compound, symmetry, case, theory, remark, energy of substitution [eV]
Hf2CO, R-3m, "Ti substituting for Hf, 1 in 14", DFT (PBEsol), -, 0.00
trigonal SnSi2C3, P3m1, "Al replacing Sn, 1-in-4 replacement", DFT (PBE), -, -1.87
orthorhombic ordered Si1.5Ge0.5C, Pmm2, "In replacing Si (site 2 of 4), 1-in-12 replacement", TPSS, doubtful: it includes the strain energy of another functional's geometry, 0.04
Nb, Im-3m, "Pb substituting for Nb, 1 in 32", DFT (PBE), -, 0.48
trigonal InSc2N3, P-3m1, "C replacing N (next to 3 In and 3 Sc), 1-in-12 replacement", MACE-MPA-0+D3(BJ) (machine-learned potential), -, 2.86
Hf2TiVN4, P2/m, "Bi substituting for V, 1 in 4", MACE-MPA-0 (machine-learned potential), -, 6.63
cubic AgRbCsSbCl6, F-43m, "Zn replacing Sb, 1-in-4 replacement", DFT (PBEsol), doubtful, -0.50
Mo2SSe3, P-6m2, "Bi substituting for Mo (site 1 of 3), 1 in 12", PBE+D3(BJ), -, 4.75
tetragonal Pb3S2Se, I4/mmm, "Bi replacing Se, 1-in-5 replacement", DFT (r2SCAN), doubtful, 2.58
rhombohedral SnCdAs2, R-3m, "Zn replacing Cd, 1-in-7 replacement", RPBE, doubtful: it includes the strain energy of another functional's geometry, 0.12
hexagonal Ir2Co3Cr3, P-6m2, "Mo replacing Co, 1-in-9 replacement", DFT (r2SCAN), -, -0.10
trigonal ordered Sn0.125Ge0.625Si0.25, P3m1, "Tl replacing Sn, 1-in-4 replacement", DFT (PBE), -, 0.73